Er2SnI2 (space group R-3m); HSE06+D3; volume: 32.5 Å³/atom